Crystal & Symmetry & Case & Functional & Result & expt. \\
\hline
Al₄Ag₈La & I4/mcm, #140 & element: La & a learned potential, harmonic, on a structure that the potential relaxed and DFT didn't & frequency of the softest zone-centre optic mode with a machine-learning interatomic potential (negative when imaginary) 32 cm⁻¹; highest Γ-point phonon frequency without LO-TO splitting (machine-learning potential) 305 cm⁻¹; lowest phonon frequency at cell-doubling wavevectors from a machine-learning potential (negative if imaginary) 26 cm⁻¹; imaginary soft-mode frequency from an ML potential (most negative value, 0 if none) 0 cm⁻¹; phonon ω_max (MLIP) 306 cm⁻¹; mean phonon frequency ⟨ω⟩ (MLIP) 147 cm⁻¹ & - \\
Sr5Zr2Ti2NbN10 & P4 & - & r²SCAN+rVV10 & cell volume per atom 15.6 Å³ per atom & - \\
AuCu3-type Sn₃Yb(211) surface & - & - & DFT-r2SCAN & surface energy σ 0.61 J m⁻² & - \\
CdSnO3 & Pnma & (140) surface & DFT-r2SCAN & surface energy σ 1.40 J m⁻² & - \\
ZnSc₃N & Pm3̄m, #221 & - & DFT-r2SCAN & cell volume per atom 16.9 Å³ per atom & - \\
Ti₃Hf₃Ca₂O₁₄ & C2/c, #15 & - & DFT-r2SCAN & ρ_calc 6.42 g/cm3; energy relative to competing phases 19 meV atom⁻¹; cohesive energy 7.07 eV per atom & - \\
Zn₁₇Cd₃O₂₀ & P4̄, #81 & - & DFT-HSE06 & ρ_calc 5.88 g/cm3; energy relative to competing phases 24 meV atom⁻¹ & - \\
LiCuCl4 & P21/c & - & AMSET without the carriers' screening of phonons (r²SCAN's bands fitted to HSE06's, with spin-orbit coupling) & AMSET electron drift mobility at room temperature 12 cm²/Vs; AMSET power factor at room temperature and optimal electron doping 2.5 μW/(cm K²); AMSET thermopower at n = 10¹⁹ cm⁻³ and T = 300 K -315 uV/K; peak n-type ZT at room temperature with an assumed lattice thermal conductivity 0.07; second-best-axis μn at room temperature computed with AMSET 15 cm²/Vs; Fröhlich scattering rate for electrons in the pristine material at room temperature 120.3 per ps & - \\
MoBO₃ & R3̄c, #167 & - & DFT-r2SCAN & G 77 GPa; modulus of elasticity 205 GPa & - \\
Cu3TaTe4 & P-43m & - & DFT-HSE06 & computed direct band gap 2.28 eV & - \\
P2O & Cmce & - & rev-vdW-DF2 & ρ_calc 2.45 g/cm3; energy relative to competing phases 466 meV atom⁻¹; total density of states (TDOS) at EF 0.19 per eV per atom & - \\
AsTe2 & P-3m1 & - & r²SCAN+rVV10 & cell volume per atom 29.0 Å³ per atom & - \\
InBiN₂ & Pnma, #62 & - & r²SCAN+rVV10 & formation enthalpy 0.22 eV per atom & - \\
α-MnTe & - & - & r²SCAN+rVV10 & phonon MFP at 50% of cumulative κL at room temperature from the Boltzmann transport equation with r2SCAN 6.7 nm; four-phonon contribution to the total scattering rate of heat-carrying phonons at room temperature (BTE, r2SCAN) 14.0 % & - \\
Mo₃Li₃Na₄O₁₂Cl & P4̄3n, #218 & - & DFT-r2SCAN & G 11 GPa; modulus of elasticity 30 GPa & - \\
GaCo₆MgGe₅ & P6̄m2, #187 & - & DFT-r2SCAN & formation enthalpy -0.09 eV per atom & - \\
NbHfO₃N(100) surface & P2₁, #4 & - & DFT-r2SCAN & E_vac − E_VBM (semilocal DFT) 7.24 eV; depth of the conduction band minimum below the vacuum level in semilocal DFT 4.36 eV & - \\
CsZnGaTe3 & C2/c & temperature: 300 & DFT-r2SCAN & lattice contribution to the c-axis thermal conductivity at room temperature from Boltzmann transport theory at the r2SCAN level 0.26 W m⁻¹ K⁻¹ & - \\
HgMg₃Te₄(102) surface & I4̄2m, #121 & - & r²SCAN+rVV10 & surface energy σ 0.41 J m⁻² & - \\
Fe4CoAlSi4 & R3m & - & DFT-PBEsol & G 132 GPa; modulus of elasticity 337 GPa & - \\
Al₄Ga₄Fe₁₇V₇ & I4/mmm, #139 & - & DFT-r2SCAN & compression modulus 152 GPa & - \\
Y2PaTc2 & C2/c & - & DFT-PBEsol & computed energy gap 0.00 eV & - \\
SC16 GaAs & Pa-3 & (100) surface & r²SCAN+rVV10 & valence band maximum below the vacuum level 4.96 eV & GaAs (F-43m): ionisation energy = 5.23 eV ((100) face, c(4x4) reconstructed surface, UPS) \\
LaSb₃Te₆ & R3m, #160 & - & optB86b-vdW & ρ_calc 6.22 g/cm3; energy relative to competing phases 69 meV atom⁻¹ & - \\
ThOI₂ & P6₃/mmc, #194 & - & HSE06+D3 & cell volume per atom 27.3 Å³ per atom & - \\
CuNiMg₂GeP & Pmm2, #25 & - & DFT-PBEsol & net spin moment 0.00 μB/atom & - \\
OsB & P6̄m2, #187 & - & DFT-r2SCAN & energy width ΔE of the transparent range above the lowest plasmon resonance 0.00 eV; width of the energy window where the principal components of Re ε differ in sign 0.00 eV; chroma 8; L* 66; a* -2; b* (yellowness/blueness) -8 & - \\
NiO(OH) & Cm & - & r²SCAN+U & maximum local magnetic moment 1.01 μB; magnetization 0.35 T; magnetic energy difference ΔE = E_other − EFM (lowest-energy other order) 3.4 meV per magnetic atom & - \\
Al₃Ga₂Sb₃Te₃ & P1, #1 & - & DFT-HSE06 & computed energy gap 1.33 eV & - \\
SnAg₂Mg(110) surface & Fm3̄m, #225 & - & DFT-r2SCAN & surface energy σ 0.45 J m⁻² & - \\
GeAs & R3m & (11-20) surface & DFT-r2SCAN & surface energy σ 1.10 J m⁻² & - \\
BaThTe3 & Pnma & temperature: 300 & Boltzmann equation in PET-MAD, on a structure that the potential relaxed and DFT didn't & mean LTC at room temperature (phonon Boltzmann equation, machine-learned force field) 0.87 W m⁻¹ K⁻¹; largest eigenvalue of the κl tensor at room temperature (MLIP + BTE) 0.98 W m⁻¹ K⁻¹; phonon thermal conductivity κph in the direction where it is lowest, from the Boltzmann equation with an ML potential at room temperature 0.81 W m⁻¹ K⁻¹; max/min LTC anisotropy at room temperature (MLIP-BTE) 1.21; MLIP-BTE average κ_lat at room temperature with no isotope scattering 0.88 W m⁻¹ K⁻¹; average phonon linewidth as a percentage of frequency at room temperature from a BTE calculation with a machine learning potential (MLP) 2.80 % & - \\